{"compound": "vanadium titanium niobium sulfide (VTiNbS₆)", "space_group": "Cm", "method": "rev-vdW-DF2", "density of electronic states g(E) within roughly 0.2 eV on either side of the Fermi level [states/eV per atom]": 0.558, "spin polarization near the Fermi level [%]": 0.38, "largest single-site spin moment (m_max) [μ_B]": 0.923}
{"compound": "intermetallic Mn₂Fe₅Pt₃", "space_group": "P2/m", "system": "on the lattice of Mn2Fe5Ni3", "method": "rev-vdW-DF2", "density of electronic states g(E) within roughly 0.2 eV on either side of the Fermi level [states/eV per atom]": 1.295, "spin polarization near the Fermi level [%]": -6.36, "largest single-site spin moment (m_max) [μ_B]": 1.515}
{"compound": "yttrium silver silicide (YAgSi)", "space_group": "P6̄2m", "system": "on the lattice of LuAgSi", "method": "r²SCAN", "density of electronic states g(E) within roughly 0.2 eV on either side of the Fermi level [states/eV per atom]": 0.132}
{"compound": "Ga₂Ge₂S₅", "space_group": "P3̄m1", "system": "-1.2% biaxial strain in the (0001) plane", "method": "DFT-LDA", "density of electronic states g(E) within roughly 0.2 eV on either side of the Fermi level [states/eV per atom]": 0.149, "E(ε) − E(0) [meV atom⁻¹]": 2.758, "average in-plane normal stress (+ tensile, − compressive) [GPa]": -1.857}
{"compound": "cubic perovskite CaO₃V", "method": "GGA-PBEsol", "density of electronic states g(E) within roughly 0.2 eV on either side of the Fermi level [states/eV per atom]": 0.307, "spin polarization near the Fermi level [%]": 9.85}
{"compound": "EuPd3B", "space_group": "Pm-3m", "method": "TASK", "density of electronic states g(E) within roughly 0.2 eV on either side of the Fermi level [states/eV per atom]": 2.298, "spin polarization near the Fermi level [%]": 71.70, "largest single-site spin moment (m_max) [μ_B]": 6.500}
{"compound": "TiVMoGa4", "space_group": "I-4m2", "method": "MS0", "density of electronic states g(E) within roughly 0.2 eV on either side of the Fermi level [states/eV per atom]": 0.577}
{"compound": "AsSb", "space_group": "C2/m", "method": "r²SCAN", "density of electronic states g(E) within roughly 0.2 eV on either side of the Fermi level [states/eV per atom]": 0.085, "G_VRH [GPa]": 22.25, "isotropic Young's modulus in the Voigt–Reuss–Hill (VRH) scheme [GPa]": 54.93, "Poisson's ratio from the Hill-averaged bulk and shear moduli": 0.234, "longitudinal sound velocity vl (polycrystalline) [km s⁻¹]": 3.265, "polycrystalline transverse sound velocity [km s⁻¹]": 1.923}
{"compound": "PtPd6Cu", "space_group": "P4/mmm", "system": "on the lattice of PtPd6Au", "method": "OFR2", "density of electronic states g(E) within roughly 0.2 eV on either side of the Fermi level [states/eV per atom]": 1.821}
{"compound": "Cl₃Cs₂F₂Zn", "space_group": "Amm2", "system": "+1% uniaxial strain along [010]", "method": "GGA-PBEsol", "density of electronic states g(E) within roughly 0.2 eV on either side of the Fermi level [states/eV per atom]": 0.924, "E(ε) − E(0) [meV atom⁻¹]": 0.067, "uniaxial stress σ (positive in tension) [GPa]": 0.133}
{"compound": "intermetallic FeAu₂Ag₆", "space_group": "C2/m", "method": "r²SCAN", "density of electronic states g(E) within roughly 0.2 eV on either side of the Fermi level [states/eV per atom]": 0.372, "spin polarization near the Fermi level [%]": -28.80, "largest single-site spin moment (m_max) [μ_B]": 3.236}
{"compound": "Fe3Pt2Ni5", "space_group": "P4/mmm", "method": "GGA-PBEsol", "density of electronic states g(E) within roughly 0.2 eV on either side of the Fermi level [states/eV per atom]": 1.103, "spin polarization near the Fermi level [%]": -49.83, "largest single-site spin moment (m_max) [μ_B]": 2.700, "local orbital moment on the most magnetic species [μ_B]": 0.059}